First-principles data

bare Co(0001) slab, bis(dimethylamino)dimethylsilane adsorbed, 0.84 nm² cell, gas at 10 Pa | transition-state theory on optB88-vdW//r2SCAN+rVV10 (remark: not checked against measurements; crowded by its periodic images) | log10 of the equilibrium fractional coverage by the intact molecule, ignoring reactions (250 °C): -4.9
bare Mo(110) slab, reaction MoCp2H2 → MoH(C5H5)2* + H* (MoCp2H2 = bis(cyclopentadienyl)dihydridomolybdenum) at a full inhibitor layer of butanethiol (bound by BuSH → C4H9S* + ½ H2; 5.9 per nm²), less one molecule per cell,, 1.54 nm² cell, gas at 10 Pa | transition-state theory on r2SCAN+rVV10 (remark: not checked against measurements; from a constrained structure, not a true saddle; the inhibitors move aside, over an unknown barrier; the top may be a constrained point on the way into the layer; with estimated vibrations) | log10 of the prefactor of the reaction from the adsorbed state in s⁻¹ (250 °C): 12.1 | log10 of the rate constant of the reaction from the adsorbed state in s⁻¹ (250 °C): 0.6
gas-phase dissociation Si(OMe)2(OtBu) → Si(OMe)2 + OtBu | r2SCAN-D4//ωB97X-D3(BJ) (remark: not checked against measurements) | bond dissociation energy at 0 K: 2.99 eV
bare W(110) slab, reaction HfCl4 → HfCl3* + Cl* at a full inhibitor layer of CF3COOH (bound by CF3COOH → C2OF3* + O* + ½ H2; 3.4 per nm²), less one molecule per cell,, 1.48 nm² cell, gas at 10 Pa | transition-state theory on rev-vdW-DF2//r2SCAN+rVV10 (remark: not checked against measurements; an unconfirmed saddle; the product can fall back, so it assumes a further step that takes 1 s; with estimated vibrations) | log10 of the net rate per site in s⁻¹, ignoring competing reactions (150 °C): 4.2 | log10 of the net rate per site in s⁻¹, ignoring competing reactions (250 °C): 2.2 | log10 of the net rate per site in s⁻¹, ignoring competing reactions (350 °C): -0.3
Mg3TiNi2 (Fd-3m), r2SCAN structure | HSE06 | mean Fermi velocity: 4.23 ×10⁵ m/s
ion-pair production in the gas phase (e + HfF(OH)2 → Hf(OH)2⁺ + F⁻ + e) | B2GP-PLYP-D3(BJ)//ωB97X-D3(BJ) (remark: not checked against measurements) | thermochemical threshold energy at 0 K: 9.86 eV
(3-aminopropyl)triethoxysilane adsorbed on bare β-Mo2N(001), coverage 0.69 per nm², intact | rev-vdW-DF2 (remark: the surface is metastable, as it has a lower form) | shortest bond from adsorbate N to surface Mo: 2.27 Å
α-quartz silicon(IV) oxide, S_O defect, charge 0, atom: O with 2 Si at 1.61 to 1.63 Å, 3.1 Å from the defect | PBEsol ΔSCF on r2SCAN geometries (remark: such values missed their lab check) | core-level O 1s binding-energy shift (relative to the perfect crystal): 0.04 eV